Computed values

Crystal & Case & Method & Remark & Result \\
\hline
clean GaAs(110) surface & surface As atom (bonded to 3 Ga, and to Ga of the adsorbate; 0.2 Å below the adsorbate-free surface's top heavy atom) beside reacted GaMe3 (split into C2H6Ga (on As) and CH3 (on Ga)), adsorption density 0.74 nm⁻² & HSE06 ΔSCF on r²SCAN+rVV10 geometries & its lab check passed, but had no case like this; its calibration, in a metal, may not carry over; other products may be lower & As 3d5/2 core-electron binding energy (CEBE) from the adsorbate-free substrate's vacuum level on a scale anchored to one measured line 45.92 eV \\
bare NiSi(010), in the setting Pnma, whose b is the shortest axis & As atom (bonded to 3 H, and to Ni of the surface) of intact adsorbed AsH3, coverage 0.89 per nm² & RPBE ΔSCF on r²SCAN+rVV10 geometries & its lab check passed, but had no case like this; the thin slab distorts; the surface is metastable, as it has a lower form; its calibration, in a metal, may not carry over; at best metastable, as a reacted form is lower & As 3d5/2 binding energy (referenced to the Fermi level, calibrated to one measured line) 42.63 eV \\
bare Si(100), with buckled dimers (p(2×2)) & As atom (in AsH2; bonded to 2 H, and to Si of the surface) of reacted AsH3 (split into AsH2 (on Si) and H (on Si)), coverage 0.85 per nm² & HSE06 ΔSCF on r²SCAN+rVV10 geometries & its lab check passed, but had no case like this; its calibration, in a metal, may not carry over; other products may be lower & As 3d5/2 core-electron binding energy (CEBE) from the adsorbate-free substrate's vacuum level on a scale anchored to one measured line 46.42 eV \\
Mo(110)-(2×1) with 0.5 ML of O in threefold hollow sites & As atom (bonded to 3 H, and to Mo of the surface) of intact adsorbed AsH3, adsorption density 0.89 nm⁻² & PBEsol ΔSCF on r²SCAN+rVV10 geometries & its lab check passed, but had no case like this; its calibration, in a metal, may not carry over; at best metastable, as a reacted form is lower & As 3d5/2 binding energy (referenced to the Fermi level, calibrated to one measured line) 42.52 eV \\